{"formula": "amorphous In-Zn mixed oxide with a molar In-to-Zn ratio of 1:5", "case": "O atom (bonded to 1 In and 3 Zn; 3.82 Å from the defect) at interstitial H (charge -1; as a hydroxyl; nearest metals Zn at 2.4 Å, Zn at 2.4 Å, In at 2.6 Å, Zn at 2.7 Å and In at 2.9 Å)", "xc": "LAK on r²SCAN geometries", "remark": "such values missed their lab check; a learned potential made the glass; it may ionize in a larger cell; metals trap two of the electrons, and in HSE06 such forms are almost never as stable as charge +1", "nuclear quadrupole coupling constant C_Q of ¹⁷O [MHz]": -1.88}
{"formula": "hydroxylated monoclinic ZrO2(001), with 7.5 bridging OH per nm²", "case": "surface Zr atom (bonded to 6 O, and to O of the adsorbate; 1.1 Å below the adsorbate-free surface's top heavy atom) beside the adsorbed product of the step O-HfCl3* + H2O → O-HfCl2(OH)* + HCl (earlier: HfCl4 binds at O-H and loses Cl as HCl), coverage 0.93 per nm²", "xc": "PBEsol ΔSCF on r²SCAN+rVV10 geometries", "remark": "its lab check passed, but had no case like this; the product may have lower forms; less sure for a transition metal in a compound", "zirconium 3d5/2 core-electron binding energy shift (ΔCEBE) from the same level in the substrate [eV]": 0.21}
{"formula": "MgO", "sg": "Fm-3m", "case": "B on Mg's site next to Sc on Mg's site, in its lowest form at each charge", "xc": "DD-r²SCAN", "remark": "not checked against measurements", "lowest eigenvalue of the elastic dipole tensor in charge state 0 (positive for lattice expansion) [eV]": 0.9, "intermediate eigenvalue of the elastic dipole tensor in charge state 0 (positive for lattice expansion) [eV]": 12.9, "largest eigenvalue of the defect force-dipole tensor at charge 0 (positive when the defect expands the lattice) [eV]": 22.1}
{"formula": "Mo diffusion along the coincidence interface of Ru(0001) with Si-terminated 3C-SiC(111)", "case": "matched at 4:3 surface cells, rotated by 30°, SiC strained by 1.4% and 1.4%", "xc": "GGA-PBEsol", "remark": "the same calculation in r2SCAN missed its lab check; an idealized interface", "energy difference between substitutional Mo and the most stable state of Mo there [eV]": 0.00, "substitutional molybdenum–ruthenium vacancy pair energy relative to the most stable molybdenum state there [eV]": 2.15}
{"formula": "Ta", "sg": "Im-3m", "case": "gallium substitutional (GaTa)", "xc": "PBEsol on r²SCAN geometries", "remark": "not checked against measurements", "Ga defect formation energy (reference: elemental bulk Ga) [eV]": -0.19}
{"formula": "F-43m InSb containing 9.0×10²⁰ cm⁻³ of Ge_Sb defects (6.25% of Sb sites)", "case": "periodic doping, neutral charge state, lattice vectors held at pristine r2SCAN+rVV10 values, SOC off", "xc": "TASK on r²SCAN geometries", "remark": "not checked against measurements", "Fermi level position below the VBM in a rigid-band model of the undoped host with the same number of holes [eV]": 0.324, "DOS(EF) of the pristine host under equivalent rigid-band hole doping [per eV per cm³]": 4.6e+21}
{"formula": "P migration in bulk Rh", "xc": "GGA-PBEsol", "remark": "the same calculation in r2SCAN missed its lab check", "migration barrier of the P_Rh–V_Rh complex [eV]": 0.79, "migration barrier of the P interstitial or interstitialcy [eV]": 2.21}
{"formula": "Pt(111)/wz-AlN(0001)/Pt(111) heterostructure under short-circuit conditions", "case": "8 cation planes thick, fcc Pt strained to fit the film, abrupt single-domain model, with 1/3 N removed and 1/3 O added for each outermost cation at its top interface, polarized toward the top interface, at the interface that the polarization points away from", "xc": "r²SCAN+rVV10", "remark": "not checked against measurements; an electrode reconstructed", "N_contacts/A for N(film)–Pt(electrode) [per nm²]": 12.0, "minimum N(film)–Pt(electrode) interatomic distance d_min [Å]": 2.17, "average N(film)–Pt(electrode) bond length [Å]": 2.18, "N_contacts/A for Al(film)–Pt(electrode) [per nm²]": 28.0, "minimum Al(film)–Pt(electrode) interatomic distance d_min [Å]": 2.76, "average Al(film)–Pt(electrode) bond length [Å]": 3.00}
{"formula": "near-interface C–H complex (C on the Si site) in Si4O5N2/Si(001)", "case": "3.5 Å deep in Si, measured from interface 1", "xc": "r²SCAN", "remark": "one site in one model; not checked against measurements", "H binding energy for a Fermi level at the top of the Si valence band, measured from interstitial H lying 5.5 Å into the Si (positive means bound) [eV]": 0.88, "binding energy EB (reference: H interstitial 5.5 Å into the Si, EF = (EC + EV)/2 in Si, positive means bound) [eV]": 1.26, "hydrogen binding energy relative to its interstitial position 5.5 Å into the silicon (Fermi energy at the conduction-band minimum of Si, positive if favourable) [eV]": 1.32}
{"formula": "3-atom platinum cluster on oxygen-covered Mo(110) (1/2 monolayer, three-fold hollows, 2×1)", "case": "lowest energy found, reactions with the surface allowed", "xc": "GGA-PBEsol", "remark": "the same calculation in r2SCAN+rVV10 missed its lab check; may include a change of the surface itself; it reacts with the surface, and a lower structure may well be missing", "−E_form per atom of the adsorbed cluster, relative to isolated adatoms (positive = stable) [eV]": 0.42}
{"formula": "F-terminated wurtzite ZnO(10-10) with 11.9 F/nm²", "case": "ligand transfer F* + B(CH3)3 → CH3* + BF(CH3)2, which hands CH3 to a top Zn atom (originally bonded to 4 F and 1 O), surface unit cell of 1.34 nm²", "xc": "r²SCAN+rVV10", "remark": "this method missed its lab check on barriers; a more strongly bound state lies off this path; the surface is metastable, as it has a lower form", "overall barrier including desorption (largest rise from any state to a later one) [eV]": 0.62}
{"formula": "gaseous Cu(NH2)(acac)", "case": "name: (acetylacetonato)(amido)copper", "xc": "binary-encounter-Bethe (BEB) theory on G0W0 levels//ωB97X-D3(BJ)", "remark": "not checked against measurements", "total EI cross section (10 eV) [Å²]": 0.305, "total EI cross section (12 eV) [Å²]": 1.10, "total EI cross section (15 eV) [Å²]": 2.81, "total EI cross section (20 eV) [Å²]": 6.94, "total EI cross section (30 eV) [Å²]": 13.3, "total EI cross section (50 eV) [Å²]": 19.3}
{"formula": "the aqueous cleavage of the Si-C bond of Si(OH)3-CH3 (a cluster model of a low-k organosilicate) by acid hydrolysis with H3O⁺", "case": "4 further explicit waters, etchant at 1 mol/L, dissociative path", "xc": "PBE0-D3(BJ)/SMD//B3LYP-D4", "remark": "this method missed its lab check; a structure keeps a stray imaginary mode; probably too high, as the hydronium must stay beside the bond", "Gibbs energy of the first transition state relative to the separated reactants (Si-C breaks and H transfer, 25 °C) [kJ/mol]": 159.9}
{"formula": "amorphous mixed oxide of indium, gallium and zinc in the atomic proportions 1:2:1", "case": "O atom (bonded to 1 In, 1 Ga and 2 Zn; 3.42 Å from the defect) at an O vacancy with one H 3.9 Å away (charge -1; as H on metal; the missing O was bonded to 1 In, 2 Ga and 1 Zn; the metals nearest to the vacant site are Ga at 1.8 Å, In at 2.0 Å, In at 2.2 Å, Zn at 2.5 Å and In at 3.2 Å)", "xc": "r²SCAN", "remark": "such values missed their lab check; a learned potential made the glass; the structure isn't a minimum in HSE06; metals trap two of the electrons, and in HSE06 such forms are almost never as stable as charge +1", "nuclear quadrupole coupling constant C_Q of ¹⁷O [MHz]": 1.32, "EFG asymmetry parameter η": 0.61}
{"formula": "amorphous In-Ga-Zn oxide (In:Ga:Zn = 1:1:2)", "case": "nearest metal to an H on metal at an O vacancy holding one H (charge -1; with two electrons trapped on metals)", "xc": "HSE06 ΔSCF on r²SCAN geometries", "remark": "not checked against measurements; a learned potential made the glass; without the cell's charged background, about 0.2 eV higher per unit of positive charge; some sites may ionize in a larger cell; some sites include a lasting rearrangement of the glass; most sites are probably less stable than at charge +1", "mean Zn 2p core-level binding-energy shift over 18 Zn sites (relative to the Zn mean in the defect-free film) [eV]": 0.11, "lowest Zn 2p binding energy shift among 18 Zn sites with respect to the Zn average in the defect-free film [eV]": -0.56, "Eb(Zn 2p, highest of 18 Zn sites) − Eb(Zn 2p, defect-free film mean) [eV]": 0.58}
{"formula": "amorphous Ga2O3", "case": "Ga atom (bonded to 4 O; 3.67 Å from the defect) at an O vacancy with one H 2.4 Å away (charge -1; as H on metal; the missing O was bonded to 4 Ga; the metals nearest to the vacant site are Ga at 1.2 Å, Ga at 1.5 Å, Ga at 3.2 Å, Ga at 3.4 Å and Ga at 3.4 Å)", "xc": "HSE06 on r²SCAN geometries", "remark": "such values missed their lab check; a learned potential made the glass; metals trap two of the electrons", "⁷¹Ga quadrupole coupling C_Q (eQV_zz/h) [MHz]": 15.7}